Simulation summary

r2SCAN predicts that a neutral Ge vacancy (next to 4 Sn) in Sn2SiGe3 in I-4m2 (30-atom cell) has a DOS near EF (about ±0.4 eV) of 0.141 states/eV per atom. PBEsol predicts that the neutral Zn_In defect in Y-Zn-In compound Y2Zn2In in #127 (30-atom host supercell) has a DOS near EF (about ±0.4 eV) of 0.793 states/eV per atom. r²SCAN+SOC gives the N_C defect (next to 4 Ta and 2 W) in tantalum tungsten titanium carbide (Ta2W3TiC6) in #99 (sublattice concentration 1/24) a DOS near EF (about ±0.4 eV) of 0.374 states/eV per atom. r²SCAN+D3(BJ) predicts that NaPoSe2 in #141 has a DOS near EF (about ±0.4 eV) of 0.188 states/eV per atom. HSE06 gives the neutral Si_Ru defect in calcium ruthenium iridium silicide (CaRuIrSi2) in #119 (25-atom host supercell) a DOS near EF (about ±0.4 eV) of 0.304 states/eV per atom. rev-vdW-DF2 predicts that Sr2CaYMg8Pt4 in #8 has a DOS near EF (about ±0.4 eV) of 0.523 states/eV per atom. LDA predicts that HgCu4P2 in C2/m (remark: doubtful: the cells may differ in a second way, such as a distortion that only some of them made, so their differences needn't come from the stated change) has a DOS near EF (about ±0.4 eV) of 0.399 states/eV per atom. revTPSS gives barium arsenide (BaAs3) in #12 a DOS near EF (about ±0.4 eV) of 0.131 states/eV per atom. r2SCAN gives the Sc_Ti defect in Ti-Ta-W-Al compound TiTaWAl in #216 (sublattice concentration 1/8) a DOS near EF (about ±0.4 eV) of 0.457 states/eV per atom. PBEsol gives the Hf_Zr defect in potassium zirconium tantalum oxide (K2ZrTaO6) in #225 (sublattice concentration 1/4) a DOS near EF (about ±0.4 eV) of 0.485 states/eV per atom. r2SCAN gives the neutral V_Bi defect in CaLa2CBi in #123 (30-atom host supercell) a DOS near EF (about ±0.4 eV) of 0.599 states/eV per atom. rev-vdW-DF2 predicts that SrMo15 in R-3m (close pair) has a DOS near EF (about ±0.4 eV) of 0.640 states/eV per atom. r²SCAN+D3(BJ) predicts that the Cl_S defect (site 4 of 4) in tantalum tungsten vanadium sulfide (TaWV2S8) in #187 (sublattice concentration 1/24) has a DOS near EF (about ±0.4 eV) of 0.444 states/eV per atom, a spin polarisation near the Fermi level of -25.50 %, a net spin magnetic moment per cell of 7.515 Bohr magnetons and a largest on-site spin moment of 1.022 Bohr magnetons. LDA gives the Ge_S defect in 2H-niobium(IV) sulfide (x_Ge = 25%) a DOS near EF (about ±0.4 eV) of 0.526 states/eV per atom. LDA gives a neutral Al vacancy (next to 11 Al and 1 In) in InAl8 in I4/mmm (27-atom cell) (remark: doubtful) a DOS near EF (about ±0.4 eV) of 0.383 states/eV per atom. LDA predicts that the Hf-Co-Ga compound HfCo2Ga in #194 has a DOS near EF (about ±0.4 eV) of 1.196 states/eV per atom. mTASK predicts that Ta6Mo5Co in Immm has a DOS near EF (about ±0.4 eV) of 0.540 states/eV per atom. PBEsol gives the neutral V_As defect (3-fold site) in AlB3P2As2 in #156 (32-atom host supercell) a DOS near EF (about ±0.4 eV) of 0.157 states/eV per atom. r2SCAN predicts that the Sr-Mg-Au-Ag compound SrMgAuAg in #160 has a DOS near EF (about ±0.4 eV) of 0.416 states/eV per atom. HSE06 gives B20 PtAl a DOS near EF (about ±0.4 eV) of 0.192 states/eV per atom. r²SCAN+SOC gives the Ag_Cd defect in Cd-Bi compound CdBi2 in #98 (sublattice concentration 1/8) a DOS near EF (about ±0.4 eV) of 0.330 states/eV per atom. HSEsol gives the Rh_Au defect in gold (Au) (sublattice concentration 1/27) (remark: doubtful) a DOS near EF (about ±0.4 eV) of 0.204 states/eV per atom. PBEsol predicts that orthorhombic TiNiSi has a DOS near EF (about ±0.4 eV) of 0.533 states/eV per atom. r²SCAN+SOC gives Bi substituting for Sn in Ba2ScSnO6 in Fm-3m (1 in 4) a DOS near EF (about ±0.4 eV) of 0.653 states/eV per atom.